First-principles data

We ran HSE06 hybrid DFT on D019 Ni3In ((0001) biaxial strain, ε = +3%) and found that its net spin moment is 0.4 μ_B/atom.
We ran r2SCAN meta-GGA on monoclinic SrCF in C2/m and found that its mean atomic volume is 18 A^3/atom.